Relaxed structures from a DFT study of Nb on Zr's site next to Y on Zr's site in ZrO2 (P21/c)

They can include metastable forms, forms that only their symmetry keeps from distorting, and reference structures, such as a clean host or a free molecule. Many lattices were held, and may come from another functional. Learned potentials proposed many of the starting structures, and made any amorphous part.

A supercell with the defect (1 Nb, 96 O, 1 Y and 46 Zr atoms, charge -1, net moment 1 μB), relaxed in HSE06:
144
Lattice="-4.2917 -10.4497 -5.2508 4.2917 -10.4497 5.2508 -11.1685 5.2249 5.2802" pbc="T T T"
Zr -3.376 -10.231 -3.722
O -4.952 -9.115 -2.727
O -4.501 -11.793 -2.474
O -4.501 -6.58 -2.503
O -2.619 -14.775 -1.833
O -2.609 -9.555 -1.828
O -7.774 -9.548 -1.829
O -2.637 -4.363 -1.822
Zr -6.061 -10.674 -1.514
Zr -6.059 -5.448 -1.526
Zr -3.811 -13.282 -1.089
Zr -8.97 -8.059 -1.087
Zr -3.818 -8.067 -1.096
O -2.096 -17.413 -0.807
O -7.262 -12.165 -0.78
O -2.101 -12.155 -0.779
O -2.101 -6.958 -0.792
O -12.404 -6.945 -0.776
O -7.256 -6.943 -0.787
O -0.169 -19.554 -0.054
O -5.379 -14.399 -0.115
O -0.235 -14.39 -0.129
O -10.531 -9.184 -0.108
O -5.39 -9.183 -0.111
O -0.208 -9.195 -0.102
O -10.523 -3.957 -0.103
O -5.398 -3.965 -0.111
O -0.225 -3.971 -0.12
O -4.933 -11.718 0.142
O -10.078 -6.495 0.143
O -4.926 -6.5 0.124
O -3.045 -13.951 0.801
O -8.205 -8.731 0.806
O -3.065 -8.735 0.797
O -13.306 -3.531 0.817
O -8.206 -3.5 0.814
O -3.073 -3.53 0.833
Zr -1.325 -18.075 1.097
Zr -6.497 -12.84 1.115
Zr -1.318 -12.816 1.108
Zr -11.65 -7.616 1.12
Zr -6.493 -7.618 1.107
Zr -1.346 -7.621 1.106
Zr -11.636 -2.39 1.13
Zr -6.494 -2.386 1.111
Zr -1.347 -2.398 1.1
Zr -4.238 -15.443 1.535
Zr 0.909 -15.448 1.524
Zr -9.403 -10.227 1.548
Zr -4.251 -10.229 1.542
Nb 0.897 -10.201 1.538
Zr -9.396 -5.004 1.545
Zr -4.258 -5.013 1.535
Zr 0.908 -5.001 1.52
Zr -4.244 0.225 1.531
O -2.537 -16.569 1.831
O -2.554 -11.355 1.849
O -7.69 -11.346 1.85
O -7.68 -6.11 1.832
O -2.541 -6.128 1.845
O -7.691 -0.889 1.85
O -2.536 -0.894 1.843
O -12.83 -6.128 1.872
O -5.807 -14.326 2.517
O -0.66 -14.332 2.499
O -10.966 -9.099 2.525
O -5.819 -9.106 2.515
O -0.747 -9.103 2.498
O -10.959 -3.882 2.538
O -5.814 -3.881 2.516
O -0.657 -3.889 2.51
O -5.813 1.344 2.516
O -0.207 -11.788 2.746
O -5.353 -17.019 2.766
O -10.508 -11.763 2.78
O -5.365 -11.791 2.769
O -10.502 -6.565 2.771
O -5.359 -6.575 2.752
O -0.208 -6.564 2.751
O -10.507 -1.346 2.777
O -5.362 -1.341 2.764
O 1.493 -9.576 3.349
O -8.627 -14.783 3.444
O -3.481 -14.78 3.431
O -8.635 -9.557 3.43
O -3.498 -9.562 3.437
O -8.63 -4.334 3.437
O -3.492 -4.341 3.441
O -8.639 0.9 3.438
Zr -6.921 -15.895 3.744
Zr -6.922 -10.664 3.747
Zr -1.761 -10.664 3.721
Zr -6.92 -5.449 3.738
Zr -1.776 -5.441 3.733
Zr -6.931 -0.22 3.74
Zr -12.076 -10.668 3.758
Zr -12.064 -5.45 3.763
Zr -12.079 -0.227 3.753
Zr 0.444 -8.045 4.146
Zr -9.814 -13.274 4.183
Zr -4.672 -13.278 4.168
Zr 0.481 -13.289 4.169
Zr -9.828 -8.057 4.176
Zr -4.681 -8.058 4.167
Zr -9.829 -2.841 4.179
Zr -4.68 -2.837 4.165
Zr -9.846 2.404 4.169
O -8.095 -6.972 4.439
O 2.164 -12.268 4.5
O -8.111 -12.156 4.488
O -2.965 -12.167 4.472
O -2.962 -6.948 4.467
O -8.121 -1.722 4.478
O -6.238 -9.182 5.146
O -1.099 -9.172 5.144
O -6.243 -3.954 5.136
O -10.942 -11.692 5.402
O -5.782 -11.716 5.397
O -0.64 -11.715 5.385
O -10.916 -6.488 5.399
O -5.784 -6.482 5.364
O -0.642 -6.483 5.386
O -10.942 -1.278 5.406
O -5.793 -1.271 5.395
O -10.897 3.916 5.46
O 1.255 -8.751 6.025
O -9.058 -8.764 6.051
O -3.918 -8.722 6.066
O -9.079 -3.524 6.067
O -3.908 -3.506 6.055
O -9.052 1.701 6.063
Zr -7.369 -7.591 6.369
Zr -2.204 -7.611 6.367
Zr -7.352 -2.386 6.374
Zr -5.117 -10.217 6.8
Zr -5.109 -5.008 6.793
O -8.622 -6.148 7
O -8.552 -11.359 7.115
O -3.376 -6.101 7.091
O -8.553 -0.902 7.112
O -6.614 -3.818 7.75
O -6.694 -9.12 7.781
O -6.158 -6.61 7.957
Y -7.792 -5.411 8.999
